CaSnO3 [R-3] by r2SCAN (remark: without LO-TO splitting) → ω_max(Γ) 624 1/cm
AlAu2Cu9 [No. 164] by r2SCAN → DOS within ~0.4 eV of EF 0.296 states/eV per atom, ω_max(Γ) of the simulation cell 301.1 1/cm, mixing enthalpy with respect to Pm-3m AuCu3 and Pm-3m AlCu3 19.56 meV atom⁻¹
Ca3Cl3Sb [No. 221] by r2SCAN → formation energy from the elements -2.16 eV atom⁻¹
half-Heusler PdSbY, biaxial ε∥ = -3.6%, (001) plane by SevenNet-l3i5 (machine-learned potential) → energy difference ΔE with respect to the unstrained lattice 25.76 meV atom⁻¹, average in-plane stress (σxx + σyy)/2 (tensile > 0) -4.894 GPa